h-BN (P63/mmc), B on N's site next to N on B's site, at the measured lattice, charge -1, spin 1/2, about C1 symmetry, nucleus: N with 2 B at 1.38 to 1.45 Å and 1 N at 1.42 Å, part of the defect, 2.61 Å from the atom with the most spin; HSE (remark: this charge is never the stable one); isotropic ¹⁴N hfcc 0.14 MHz; ¹⁴N anisotropic hyperfine constant b (A∥ = a + 2b) 2.21 MHz; ¹⁴N nuclear quadrupole coupling constant 5.50 MHz; electric field gradient asymmetry parameter 0.02; N↑ − N↓ in the atom's Voronoi cell 0.040 electrons; s contribution to the site's PAW-sphere spin magnetisation 0.001 electrons
wurtzite AlN (P63mc), C on N's site next to O on N's site, charge -1, spin 1/2, about Cs symmetry, nucleus: N with 4 Al at 1.87 to 1.90 Å, 1.9 Å from the atom with the most spin, mean of 2 alike; DD-PBE0 on HSE06 geometries (remark: this charge is never the stable one); isotropic ¹⁴N hfcc 30.1 MHz; ¹⁴N anisotropic hyperfine constant b (A∥ = a + 2b) 1.92 MHz; N↑ − N↓ in the atom's Voronoi cell 0.052 electrons
gallium nitride, silicon on the gallium site adjacent to iron on the gallium site, charge +1, spin 5/2, about C1 symmetry, nucleus: N with 3 Ga at 1.94 to 1.96 Å and 1 Fe at 1.96 Å, 1.96 Å from the atom with the most spin; DD-PBE0 on HSE06 geometries; isotropic ¹⁴N hfcc 5.06 MHz; ¹⁴N anisotropic hyperfine constant b (A∥ = a + 2b) 1.02 MHz; ¹⁴N nuclear quadrupole coupling constant -0.72 MHz; N↑ − N↓ in the atom's Voronoi cell 0.185 electrons
beta-Si3N4 (P63/m), Bi on Si's site, charge 0, spin 1/2, about Cs symmetry, nucleus: N with 2 Si at 1.70 Å and 1 Bi at 2.09 Å, 3.32 Å from the atom with the most spin; PBEsol on HSE06 geometries (remark: this charge is never the stable one); isotropic ¹⁴N hfcc 32.2 MHz; ¹⁴N anisotropic hyperfine constant b (A∥ = a + 2b) 4.61 MHz; ¹⁴N nuclear quadrupole coupling constant -2.44 MHz; N↑ − N↓ in the atom's Voronoi cell 0.089 electrons